Calculated properties

At the DFT (r2SCAN) level, B2 RhSm (remark: 4f moments left out) shows a magnetic moment per atom of 0.00 μB per atom.

According to DFT (r2SCAN), VNi4Zn3 in P4/mmm has a magnetic moment per atom of 0.00 μB per atom.